Crystal & System & Theory & Remark & Quadrupole coupling C_Q of ¹⁷O [MHz] & Field-gradient asymmetry η \\
\hline
amorphous InGaZnO4 & O atom (neighbours Zn at 1.94 Å (which has 5 O), Zn at 2.00 Å (4 O), In at 2.06 Å (5 O), Zn at 2.20 Å (6 O); 3.27 Å from the defect) at an O vacancy holding one H (charge -1; as H on metal; the missing O was bonded to 3 In and 1 Ga; nearest metals In at 2.1 Å, In at 2.3 Å, Ga at 2.4 Å, In at 2.6 Å and Ga at 3.7 Å) & HSE06 on r2SCAN geometries & such values missed their lab check; a learned potential made the glass; metals trap two of the electrons, and in HSE06 such forms are almost never as stable as charge +1 & -3.71 & 0.62 \\